DFT results

compound & space group & system & functional & enthalpy relative to the P4/mmm structure [meV/atom] \\
\hline
Pd2CuSn & Fm-3m & at 4 GPa & PET-OMat-S (machine-learned potential) & -17.09 \\